DFT results

* otherwise clean Si(001)-2×1 with one C atom replacing the atom at the nearest equivalent top site not bonded to the site, reaction SiH3* → SiH2* + H* (decomposition of an adsorbed fragment; the group's H moves to a surface Si atom that is three or more bonds from its site) at the two atoms of one dimer (Si-SiH3 and Si-H), 2.36 nm² cell: r²SCAN+rVV10 (remark: a bare dimer is flat rather than buckled in some state) length of the new H-Si bond in the product 1.49 Å